Simulation summary

Formula	Space group	Case	Functional	Remark	Result
tetragonal LaNbO4	I41/a	electron transport	HSE06+SOC	-	Seebeck coefficient S at T = 300 K and doping concentration 1e+18 cm⁻³ -736 μV K⁻¹; Seebeck coefficient S at T = 300 K and doping concentration 1e+19 cm⁻³ -538 μV K⁻¹; Seebeck coefficient S at T = 300 K and doping concentration 1e+20 cm⁻³ -340 μV K⁻¹; Seebeck coefficient S at T = 300 K and doping concentration 1e+21 cm⁻³ -149 μV K⁻¹
Y2MnO4(AsO4)	I-4m2	-	r²SCAN+SOC	-	Mn orbital magnetic moment (spin quantization axis along [0.06 0 1]) -0.027 Bohr magnetons
tetragonal Mg2CoRh5B2	P4/mbm	-	r²SCAN+SOC	-	anisotropy constant K -0.33 MJ/m³; MAE -0.26 meV per magnetic atom
tetragonal FeIr5	P4/mmm	-	r²SCAN+SOC	-	μ_orb of Fe (spins ∥ [110]) 0.095 Bohr magnetons
orthorhombic FeAlO3	Pnma	-	r²SCAN+SOC	-	anisotropy constant K 0.073 MJ/m³; MAE 0.020 meV per magnetic atom
tetragonal ZnGeAs2(101) covered by tetragonal CdSnP2(101), coincidence cell 3	-	-	r²SCAN+rVV10	-	dipole at the interface -0.49 eV
orthorhombic SrP8N14	Cmcm	electron transport	r²SCAN+SOC	-	largest ratio of power factor to scattering time at 900 K 18 ×10¹⁰ W/(m K² s)
monoclinic InRuO4	P2/c	-	r2SCAN meta-GGA	-	Curie-Weiss temperature θ_CW -411 K
monoclinic HfO2	-	Si_Hf, under the most favorable growth conditions for the defect	r²SCAN with HSE06 band edges	further charges may be stable	E_form at the VBM (q = +4) -0.02 eV; E_form at the VBM (q = +3) 0.46 eV; E_form at the VBM (q = +2) 0.91 eV; E_form at the VBM (q = +1) 1.84 eV; E_form at the VBM (q = 0) 2.82 eV; E_form at the VBM (q = -1) 7.35 eV
tetragonal LaFeNiSi2	I-4m2	-	r2SCAN meta-GGA	-	Curie-Weiss temperature θ_CW 27 K
SrBi2O6	P-31m	Cl on O's site, in equilibrium with the phases into which the crystal would decompose	r²SCAN with HSE06 band edges	further charges may be stable	defect formation energy E^f for a mid-gap Fermi level 0.99 eV
trigonal KPuVBr6	P-31c	-	r²SCAN+U+rVV10 shifted to the HSE06 gap	-	long-wavelength refractive index 1.79; optical permittivity ε_opt 3.19; real part of the complex refractive index at 589 nm 1.83; birefringence in the long-wavelength limit 0.056; birefringence at a wavelength of 589 nm 0.078; direct-transition absorption onset at α = 1 × 10⁴ cm⁻¹ 2.79 eV
ZrMo2O8	C2/m	interstitial O	r²SCAN+rVV10 with HSE06 band edges	-	(3+/4+) thermodynamic transition level above the valence band edge 0.47 eV; (2+/3+) thermodynamic transition level above the valence band edge 0.87 eV
tetragonal CaHfTaIr2	I-4m2	-	r2SCAN meta-GGA	-	absolute value of eQV_zz/h at the hafnium nucleus 2246 MHz; Hf NQR frequency ν_NQR (highest line) 481 MHz
B1 MgO(100)/pyrite-type PtAs2(100) heterointerface	-	-	r²SCAN+rVV10 with HSE06 band edges	-	VBM of MgO relative to PtAs2 -1.15 eV; CBM of MgO relative to PtAs2 4.91 eV
orthorhombic Ca5NbN4F2	Amm2	-	r²SCAN shifted to the HSE06 gap	-	calculated absorption onset relative to the band gap 0.23 eV; direct-transition absorption onset at α = 10 × 10⁴ cm⁻¹ 1.56 eV; optical absorption coefficient for vertical transitions at a wavelength of 589 nm 4.7 per μm; ideal solar conversion efficiency of a 0.5 micron thick PV cell without phonon-assisted absorption 24.6 %
trigonal BaB12H12	P31c	300 K	r2SCAN meta-GGA	-	frequency below which phonons contribute 50% of κ_L in 100 nm grains 43 cm⁻¹; frequency below which phonons contribute 90% of κ_L in 100 nm grains 76 cm⁻¹
monoclinic CuNb3O8	P21/c	F_O, 4e site (0.15, 0.07, 0.45)	HSE06 hybrid DFT	further charges may be stable	(0/+) thermodynamic transition level above the valence band edge 1.29 eV; (0/+) thermodynamic transition level below the conduction band edge 0.48 eV
monoclinic WO3	P21/c	F_O, Wyckoff 4e, fractional coordinates (0.04, 0.54, 0.28), defect formation energy minimized over allowed chemical potentials	r²SCAN with HSE06 band edges	further charges may be stable	E_form at the VBM (q = 0) 0.03 eV
monoclinic RbBe2F5	C2	300 K	r2SCAN meta-GGA	-	phonon frequency below which 50% of the heat is carried 75 cm⁻¹
orthorhombic CsLaCdTe3	Cmcm	-	r²SCAN+SOC	-	intrinsic S_aa(900 K) -229 μV K⁻¹
face-centered cubic Rh(110)/cubic Bi4Si3O12(110)	-	-	r²SCAN+rVV10 with HSE06 band edges	this method failed a lab check: a barrier's change between two metals on one substrate	electron Schottky barrier 2.16 eV
tetragonal Ni2IrPd	P4/mmm	-	r²SCAN+SOC	-	anisotropy constant K -1.41 MJ/m³; MAE -0.22 meV per magnetic atom
monoclinic La3ONS2	C2/m	N_S, Wyckoff position 4i (0.21, 0, 0.16), at the chemical potential limit that most favours the defect	r²SCAN with HSE06 band edges	-	defect formation energy E^f for a mid-gap Fermi level 1.51 eV